crystal & symmetry & theory & computed Eg (direct) [eV] \\
\hline
Cs2CdZn2O4 & C2/m & r2SCAN meta-GGA & 1.99 \\
RbTlMoBr6 & P-31c & HSE06 hybrid DFT & 1.38 \\